Computed values

V_O in a-In-Ga-Zn-O (In:Ga:Zn = 5:1:3), average over sites / DD-PBE0 + transition-state theory with r²SCAN prefactors (remark: a learned potential made the glass; not checked against measurements; leaves out hops that are too fast for the theory, which lowers the mean) / log10 of the lowest-barrier hop's rate per second (charge +2, the vacancy moves, at 100 °C) 3.2
O vacancy containing two H atoms in an a-InGaZnO4 model cooled at 3 K/ps, average over sites / HISS + transition-state theory with r²SCAN prefactors (remark: a learned potential made the glass; not checked against measurements; only 4 of 8 sites gave a value; in r2SCAN it would probably ionise first at some sites) / log10 of the lowest-barrier hop's rate per second (charge 0, from two H on metals to one H on metal and a hydroxyl, at 100 °C) -5.8 / log10 of the lowest-barrier hop's rate per second (charge 0, from two H on metals to one H on metal and a hydroxyl, at 250 °C) -0.5 / log10 of the lowest-barrier hop's rate per second (charge 0, from two H on metals to one H on metal and a hydroxyl, at 400 °C) 2.6
Cl on O's site in amorphous In-Zn oxide (In:Zn = 2:1), mean over sites / HISS + transition-state theory with r²SCAN prefactors (remark: a learned potential made the glass; not checked against measurements; only 4 of 8 sites gave a value; a lower hop is often missed; one hop doesn't show how mobile it is) / log10 of the lowest-barrier hop's rate per second (charge +1, Cl moves to another place, at 100 °C) -9.5 / log10 of the lowest-barrier hop's rate per second (charge +1, Cl moves to another place, at 250 °C) -2.9 / log10 of the lowest-barrier hop's rate per second (charge +1, Cl moves to another place, at 400 °C) 0.7
interstitial molecular N2 in amorphous indium gallium oxide (In:Ga = 1:5), mean over near-void sites / DD-PBE0 + transition-state theory with r²SCAN prefactors (remark: a learned potential made the glass; not checked against measurements; a lower hop is often missed; one hop doesn't show how mobile it is) / log10 of the lowest-barrier hop's rate per second (charge 0, N2 moves to another place, at 100 °C) -15.0 / log10 of the lowest-barrier hop's rate per second (charge 0, N2 moves to another place, at 250 °C) -7.2 / log10 of the lowest-barrier hop's rate per second (charge 0, N2 moves to another place, at 400 °C) -2.9